{"formula": "SrMg5In6", "sg": "Cmmm, #65", "xc": "PET-OMat-S (machine-learned potential)", "remark": "doubtful: it relaxed to a cell whose proportions differ from the given one's by over 8%", "GH [GPa]": 12.12, "Hill-averaged Young's modulus [GPa]": 32.51, "Poisson's ratio (Hill)": 0.342, "longitudinal wave velocity of the polycrystalline aggregate [km/s]": 3.205, "vt (polycrystal) [km/s]": 1.572, "Debye temperature (elastic) [K]": 178.9}
{"formula": "ordered BiI2.5Br0.5", "sg": "P1, #1", "xc": "PET-OMAD-S+D3(BJ) (machine-learned potential)", "GH [GPa]": 8.03, "Hill-averaged Young's modulus [GPa]": 20.65, "frequency of the highest optical mode at Γ in the computed cell [cm-1]": 145.4, "alloy formation enthalpy from the R-3 parent compounds BiBr3 and BiI3 [meV/atom]": 1.785, "Poisson's ratio (Hill)": 0.286}
{"formula": "Zr3TiSi4O16", "sg": "C2", "xc": "MACE-MPA-0+D3(BJ) (machine-learned potential)", "GH [GPa]": 93.42, "Hill-averaged Young's modulus [GPa]": 245.5, "frequency of the highest optical mode at Γ in the computed cell [cm-1]": 871.0, "alloy formation enthalpy from the I41/a parent compounds ZrSiO4 and TiSiO4 [meV/atom]": 12.19, "Poisson's ratio (Hill)": 0.314, "longitudinal wave velocity of the polycrystalline aggregate [km/s]": 8.403}
{"formula": "Pd4AuIn", "sg": "C2/m", "xc": "PET-MAD-S 1.6 (machine-learned potential)", "GH [GPa]": 42.84, "Hill-averaged Young's modulus [GPa]": 116.9, "Poisson's ratio (Hill)": 0.364, "longitudinal wave velocity of the polycrystalline aggregate [km/s]": 3.974, "vt (polycrystal) [km/s]": 1.838, "Debye temperature (elastic) [K]": 244.1}
{"formula": "Ca2PtAu", "sg": "P4/mmm, #123", "xc": "MACE-MPA-0 (machine-learned potential)", "GH [GPa]": 24.45, "Hill-averaged Young's modulus [GPa]": 64.02, "elastic stiffness coefficient c11 [GPa]": 82.15, "elastic stiffness coefficient c12 [GPa]": 43.64, "elastic stiffness coefficient c13 [GPa]": 42.56, "elastic stiffness coefficient c33 [GPa]": 81.33}
{"formula": "VFe2Pt3", "sg": "P4/mmm, #123", "xc": "PET-OMat-S (machine-learned potential)", "GH [GPa]": 95.90, "Hill-averaged Young's modulus [GPa]": 246.8, "elastic stiffness coefficient c11 [GPa]": 364.3, "elastic stiffness coefficient c12 [GPa]": 39.39, "elastic stiffness coefficient c13 [GPa]": 155.5, "elastic stiffness coefficient c33 [GPa]": 320.9}
{"formula": "SrCdH4F8", "sg": "F222, #22", "xc": "SevenNet-l3i5 (machine-learned potential)", "GH [GPa]": 16.72, "Hill-averaged Young's modulus [GPa]": 45.49, "frequency of the highest optical mode at Γ in the computed cell [cm-1]": 1662, "alloy formation enthalpy from the Fddd parent compounds SrH2F4 and CdH2F4 [meV/atom]": -0.201, "Poisson's ratio (Hill)": 0.360, "longitudinal wave velocity of the polycrystalline aggregate [km/s]": 4.647}
{"formula": "ordered Ga0.8Al0.2P0.2Sb0.8", "sg": "Imm2, #44", "xc": "PET-OMAD-S (machine-learned potential)", "GH [GPa]": 28.13, "Hill-averaged Young's modulus [GPa]": 71.79, "Poisson's ratio (Hill)": 0.276, "theoretical Vickers hardness (Hv, empirical model) [GPa]": 4.248, "longitudinal wave velocity of the polycrystalline aggregate [km/s]": 4.213, "vt (polycrystal) [km/s]": 2.344}
{"formula": "Pd3Ag2Sn", "sg": "P2/m, #10", "xc": "PET-OMat-S (machine-learned potential)", "GH [GPa]": 35.42, "Hill-averaged Young's modulus [GPa]": 96.84, "Poisson's ratio (Hill)": 0.367, "longitudinal wave velocity of the polycrystalline aggregate [km/s]": 3.975, "vt (polycrystal) [km/s]": 1.823, "Debye temperature (elastic) [K]": 238.0}
{"formula": "Zr2VTe4", "sg": "C2/m, #12", "xc": "PET-OMat-S (machine-learned potential)", "GH [GPa]": 31.54, "Hill-averaged Young's modulus [GPa]": 79.69, "Poisson's ratio (Hill)": 0.263, "longitudinal wave velocity of the polycrystalline aggregate [km/s]": 3.811, "vt (polycrystal) [km/s]": 2.160, "Debye temperature (elastic) [K]": 241.1}
{"formula": "TiNiAl2", "sg": "Cmcm, #63", "xc": "MACE-MPA-0 (machine-learned potential)", "GH [GPa]": 51.04, "Hill-averaged Young's modulus [GPa]": 132.9, "Poisson's ratio (Hill)": 0.302, "longitudinal wave velocity of the polycrystalline aggregate [km/s]": 6.243, "vt (polycrystal) [km/s]": 3.327, "Debye temperature (elastic) [K]": 454.3}
{"formula": "Li2Mg2BiAs", "sg": "P-4m2, #115", "xc": "PBEsol", "GH [GPa]": 28.85, "Hill-averaged Young's modulus [GPa]": 69.99, "alloy formation enthalpy from the F-43m parent compounds LiMgAs and LiMgBi [meV/atom]": 28.42, "Poisson's ratio (Hill)": 0.213, "longitudinal wave velocity of the polycrystalline aggregate [km/s]": 4.296, "vt (polycrystal) [km/s]": 2.594}
{"formula": "SnGeSi4", "sg": "I-4m2, #119", "xc": "PBEsol", "GH [GPa]": 50.09, "Hill-averaged Young's modulus [GPa]": 123.6, "elastic stiffness coefficient c11 [GPa]": 152.0, "elastic stiffness coefficient c12 [GPa]": 27.76, "elastic stiffness coefficient c13 [GPa]": 52.23}
{"formula": "Sc5ZrN6", "sg": "C2/m, #12", "xc": "MACE-MPA-0 (machine-learned potential)", "GH [GPa]": 167.1, "Hill-averaged Young's modulus [GPa]": 394.4, "Poisson's ratio (Hill)": 0.180, "longitudinal wave velocity of the polycrystalline aggregate [km/s]": 9.464, "vt (polycrystal) [km/s]": 5.913, "Debye temperature (elastic) [K]": 857.2}
{"formula": "ZnPbSe2", "sg": "P4/mmm, #123", "xc": "MACE-MPA-0 (machine-learned potential)", "GH [GPa]": 24.59, "Hill-averaged Young's modulus [GPa]": 64.03, "alloy formation enthalpy from the Fm-3m parent compounds PbSe and ZnSe [meV/atom]": 163.8, "Poisson's ratio (Hill)": 0.302, "longitudinal wave velocity of the polycrystalline aggregate [km/s]": 3.485, "vt (polycrystal) [km/s]": 1.856}
{"formula": "RbNa2Au3BiSb", "sg": "R3m", "xc": "PBEsol", "GH [GPa]": 14.82, "Hill-averaged Young's modulus [GPa]": 37.62, "frequency of the highest optical mode at Γ in the computed cell [cm-1]": 187.8, "alloy formation enthalpy from the R-3m parent compounds RbNa2Au3Bi2 and RbNa2Au3Sb2 [meV/atom]": 1.094, "Poisson's ratio (Hill)": 0.269, "longitudinal wave velocity of the polycrystalline aggregate [km/s]": 2.392}